LiFeN [P63mc]; HSE06; calculated min. direct gap: 1.514 eV
CsRbClI [R3m], (11-20) surface, 10.2 Å film; vdW-DF-cx (remark: doubtful: it includes the strain energy of another functional's geometry); E_surf: 0.3 J/m^2